DFT results

Within PBE0-D3(BJ) on r2SCAN+rVV10 geometries, the reaction Si-N + H2S → Si-SH + H-N of one molecule with one Si-N bond in Si₄₄N₆₂H₂₆ supercell representing amorphous SiN:H with 20 at% H (search over bonds of this kind, lowest result) (remark: the same calculation in r2SCAN+rVV10 missed its lab check on reaction energies; the glass is a bond-switching model; includes a lasting rearrangement of the glass) is found to have an E(product) − E(empty glass) − E(free molecule) of -1.36 eV.

Within rev-vdW-DF2, the dissociation of adsorbed PH₃ into adsorbed PH₂ and H on the Al/Ni-terminated NiAl(110) surface (remark: not checked against measurements) is found to have a ΔE_rxn (species adsorbed separately) of -0.32 eV.

The reaction Mo(C6H6)2 → C12H11Mo* + H* (by C-H scission, on the surface's metal atoms) on pristine TiN(100) (A = 1.16 nm² per cell) was studied in rev-vdW-DF2//r2SCAN+rVV10 (remark: not checked against measurements; a structure isn't fully relaxed), where its annealed-surface reaction energy, separated reactants to adsorbed products equals -2.24 eV.

the reaction of adsorbed H₂O with adsorbed O to give 2 adsorbed OH on Mo(321) was studied in r2SCAN+rVV10//rev-vdW-DF2 (remark: not checked against measurements), where its ΔE_rxn (species adsorbed separately) equals -1.05 eV.